First-principles data

- K3AsP2 (C2/c), +1.6% uniaxial strain along [100], other dimensions held: DFT (PBEsol) (remark: doubtful) direction-averaged hole mass mh (harmonic mean) 2.339 m0